a free-standing (112) film of 8 cation layers cut from tetragonal (P42/nmc) HfO2 (indexed on a 3.6 × 3.6 × 5.2 Å cell, at -1.5% biaxial strain, bare) was studied in one-shot HSE06 on r2SCAN+rVV10 orbitals and geometries (remark: not checked against measurements; it may have no barrier to the lower form; only metastable), where its surface energy per unit area (mean of both faces, relative to the equally strained crystal) equals 1.6 J/m² and its energy with respect to strain-free monoclinic bulk (P21/c) equals 612.4 meV per cation.